Simulation summary

- defect stannite zinc indium selenide (#121): PBEsol formation energy per atom -0.56 eV/atom
- In$_{2}$GaAl$_{3}$P$_{6}$ (#157): WC (remark: doubtful: it includes the strain energy of another functional's geometry) formation energy per atom -0.41 eV/atom
- In$_{6}$AlGaSe$_{8}$ (#111): PW91 formation energy per atom -0.58 eV/atom
- Y$_{3}$In$_{4}$AlN$_{8}$ (#21): SevenNet-l3i5+D3(BJ) (machine-learned potential) formation energy per atom -0.75 eV/atom
- Eu$_{3}$Zn$_{6}$As$_{4}$P$_{2}$ (#12): MACE-MPA-0 (machine-learned potential) formation energy per atom -0.71 eV/atom
- Sr$_{4}$HfZrTi$_{2}$O$_{12}$ (#139): vdW-DF-C09 (remark: doubtful: it includes the strain energy of another functional's geometry) formation energy per atom -3.61 eV/atom
- CaPd$_{2}$As$_{2}$ (#139): PBEsol formation energy per atom -0.75 eV/atom
- Ag2Cu3Al5 (C2/m): PBE formation energy per atom -0.12 eV/atom
- Ga$_{3}$AsP$_{2}$ (#36): PBE+D3 (remark: doubtful: it includes the strain energy of another functional's geometry) formation energy per atom -0.39 eV/atom
- SnSi$_{2}$CGe$_{2}$ (#8): PET-OMat-S (machine-learned potential) formation energy per atom 0.34 eV/atom
- Cu$_{6}$TeS$_{2}$Se$_{3}$ (#156): PBEsol formation energy per atom -0.10 eV/atom
- FeTeSe (#31): PBEsol (remark: doubtful: it includes the strain energy of another functional's geometry) formation energy per atom -0.29 eV/atom
- In$_{3}$AlGa$_{2}$S$_{3}$Se$_{3}$ (#8): r²SCAN+rVV10 (remark: doubtful: it includes the strain energy of another functional's geometry) formation energy per atom -0.72 eV/atom
- BaSrCoMnO$_{5}$ (#47): WC formation energy per atom -2.23 eV/atom
- Cs2Au2I5Cl (I4mm): MACE-MPA-0 (machine-learned potential) formation energy per atom -0.92 eV/atom
- Hf$_{2}$ZrSe$_{3}$Te$_{3}$ (#8), two-dimensional structure, 1 layer: LDA (remark: doubtful: it includes the strain energy of another functional's geometry) formation energy per atom -1.01 eV/atom
- tantalum(V) oxide (#65): r²SCAN+D3(BJ)-ATM formation energy per atom -3.08 eV/atom [experimental value: Ta2O5 (orthorhombic): formation enthalpy -2048 kJ/mol, or -3.032 eV/atom]
- α-boron suboxide: SCAN (remark: doubtful: it includes the strain energy of another functional's geometry) formation energy per atom -0.77 eV/atom
- Mg3Zn4O7 (Cm): SevenNet-l3i5 (machine-learned potential) formation energy per atom -1.94 eV/atom
- PtPdSi$_{2}$ (#26): PBEsol (remark: doubtful: it includes the strain energy of another functional's geometry) formation energy per atom -0.64 eV/atom
- barium zinc fluoride (#36): PBEsol formation energy per atom -3.11 eV/atom
- LaAlNb$_{2}$O$_{8}$ (#8): revPBE (remark: doubtful: it includes the strain energy of another functional's geometry) formation energy per atom -2.67 eV/atom
- NiAs-type VP (P63/mmc): LDA (remark: doubtful: it includes the strain energy of another functional's geometry) formation energy per atom -0.93 eV/atom [experimental value: formation enthalpy -255.2 kJ/mol, or -1.322 eV/atom (298 K)]
- ordered Ta$_{0.25}$Nb$_{0.75}$P (#5): LDA (remark: doubtful: it includes the strain energy of another functional's geometry) formation energy per atom -1.10 eV/atom
- NbW$_{3}$S$_{4}$Se$_{4}$ (#8): PBE (remark: doubtful: it includes the strain energy of another functional's geometry) formation energy per atom -0.73 eV/atom
- In$_{2}$Ga$_{2}$P$_{2}$SbAs (#6): PBEsol formation energy per atom -0.20 eV/atom
- Mg$_{12}$CdAgIn$_{2}$ (#139): LDA (remark: doubtful: it includes the strain energy of another functional's geometry) formation energy per atom -0.08 eV/atom
- ordered PdGe$_{0.5}$Si$_{0.5}$ (#31): LDA (remark: doubtful: it includes the strain energy of another functional's geometry) formation energy per atom -0.57 eV/atom
- ScSbSe$_{2}$Te (#160): PBE+D3(BJ) formation energy per atom -0.81 eV/atom
- ScInAlN$_{3}$ (#8): PBEsol formation energy per atom -1.06 eV/atom
- ordered Al$_{0.75}$Ga$_{0.25}$Te (#121): PET-MAD-S 1.6 (machine-learned potential) formation energy per atom -0.13 eV/atom
- LaAg2 (Imma): r²SCAN+SOC (remark: doubtful: it includes the strain energy of another functional's geometry) formation energy per atom -0.29 eV/atom